We ran DD-PBE0 on HSE06 geometries on Cu on a lattice site in diamond cubic Si (charge -2, spin 1/2, about Cs symmetry, nucleus: Si with 1 Cu at 2.27 Å and 3 Si at 2.33 to 2.37 Å, 3.61 Å from the atom with the most spin, mean of 2 alike) (remark: the isotropic part lacks core polarization) and found that its isotropic hyperfine interaction with the ²⁹Si nucleus is -46.0 MHz and its anisotropic ²⁹Si hyperfine constant b (A∥ = a + 2b) is -7.40 MHz.
When F at the O position paired with a N vacancy in sinoite (Si2N2O) (charge -1, spin 1/2, about C1 symmetry, nucleus: Si with 1 O at 1.66 Å, 2 N at 1.78 to 1.81 Å and 1 Si at 2.52 Å, 3.01 Å from the atom with the most spin) is calculated with PBEsol on HSE06 geometries (remark: the isotropic part lacks core polarization), the isotropic hyperfine interaction with the ²⁹Si nucleus is -9.60 MHz and the anisotropic ²⁹Si hyperfine constant b (A∥ = a + 2b) is -9.33 MHz.
We ran HSE06 hybrid DFT on Mn at the Si position in β-Si3N4 (charge -2, spin 5/2, about Cs symmetry, nucleus: Si with 4 N at 1.64 to 1.75 Å, 2.94 Å from the atom with the most spin, mean of 3 alike) (remark: the isotropic part lacks core polarization) and found that its isotropic hyperfine interaction with the ²⁹Si nucleus is -3.46 MHz and its anisotropic ²⁹Si hyperfine constant b (A∥ = a + 2b) is -0.52 MHz.
We ran HSE06 hybrid DFT on a Si vacancy paired with interstitial O in 4H-SiC (4H polytype, charge -1, spin 1/2, on the hexagonal site of Si, about Cs symmetry, nucleus: Si with 4 C at 1.84 to 1.90 Å, 1.84 Å from the atom with the most spin) (remark: the isotropic part lacks core polarization) and found that its isotropic hyperfine interaction with the ²⁹Si nucleus is 29.6 MHz and its anisotropic ²⁹Si hyperfine constant b (A∥ = a + 2b) is 0.53 MHz.
We ran DD-PBE0 on HSE06 geometries on Al at the Si position paired with interstitial Cu in alpha-quartz SiO2 (charge -1, spin 1/2, about C2 symmetry, nucleus: Si with 4 O at 1.65 to 1.72 Å and 1 Cu at 2.30 Å, 2.3 Å from the atom with the most spin) (remark: this charge is never the stable one; the isotropic part lacks core polarization) and found that its isotropic hyperfine interaction with the ²⁹Si nucleus is -373 MHz and its anisotropic ²⁹Si hyperfine constant b (A∥ = a + 2b) is -25.3 MHz.
When a vacancy of Si in zinc-blende SiGe (space group F-43m) (an ordered alloy, charge +1, spin 1/2, about C3v symmetry, nucleus: Si with 4 Ge at 2.40 Å, 4.68 Å from the atom with the most spin, mean of 3 alike) is calculated with r2SCAN on HSE06 geometries (remark: sensitive to the k-mesh; the isotropic part lacks core polarization), the isotropic hyperfine interaction with the ²⁹Si nucleus is 2.82 MHz and the anisotropic ²⁹Si hyperfine constant b (A∥ = a + 2b) is -0.41 MHz.